Computed values

We ran PET-MAD, on a structure that it relaxed and DFT didn't on the Ti2B2C(01-15) surface (R-3m) and found that its adsorption energy of atomic chlorine with the structure optimized and evaluated by a machine-learning potential is -2.08 eV, its MLIP adsorption energy of OH (MLIP-relaxed structure) is -1.82 eV and its chlorine adsorption energy minus OH adsorption energy, relaxed and evaluated with a machine-learning interatomic potential is -0.25 eV.
We ran PET-MAD, on a structure that it relaxed and DFT didn't on the (10-17) surface of Ti3B2C2 (R-3m) and found that its adsorption energy of atomic chlorine with the structure optimized and evaluated by a machine-learning potential is -2.14 eV, its MLIP adsorption energy of OH (MLIP-relaxed structure) is -1.89 eV and its chlorine adsorption energy minus OH adsorption energy, relaxed and evaluated with a machine-learning interatomic potential is -0.24 eV.